Formula; Space group; Method; Result
Mg4In5 intermetallic; I4/mmm, No. 139; DFT-r2SCAN; worst-axis ρ0λ 11.4 ×10⁻¹⁶ Ω m²
cerium cobalt antimonide CeCoSb2; P4/nmm, No. 129; DFT-r2SCAN; "hyperbolic bandwidth 0.00 eV; ⟨ε2^inter⟩ (800–2500 nm) 33"
rhodium zinc antimonide Rh6Zn5Sb; Immm, No. 71; DFT-r2SCAN; "Bader volume averaged over Rh sites 16.3 Å3; Bader volume averaged over Zn sites 10.6 Å3; Bader volume averaged over Sb sites 14.9 Å3"
thallium copper chromium selenide TlCuCr4Se8; F-43m, No. 216; DFT-r2SCAN; density of states at the Fermi level 0.066 per eV per atom
hafnium silver carbide Hf2AgC; Cmcm, No. 63; DFT-r2SCAN; "Hf–C nearest-neighbor distance 2.24 Å; dNN(Ag–Ag) 2.75 Å"
NaPr(SeO4)2; P-1; DFT-r2SCAN; "11 component of the elastic stiffness tensor in Voigt notation 120 GPa; 12 component of the elastic stiffness tensor in Voigt notation 36.4 GPa; 13 component of the elastic stiffness tensor in Voigt notation 29.2 GPa; 22 component of the elastic stiffness tensor in Voigt notation 114 GPa; 23 component of the elastic stiffness tensor in Voigt notation 34.8 GPa; 33 component of the elastic stiffness tensor in Voigt notation 98.5 GPa"
Y2VIr3; R-3m; DFT-r2SCAN; volume per atom 17.7 Å^3/atom
Bi2(CO3)3; I213, No. 199; DFT-r2SCAN; "O 2p orbital occupancy per atom 4.7; normalized first moment of the occupied O 2p projected density of states about the VBM -3.28 eV"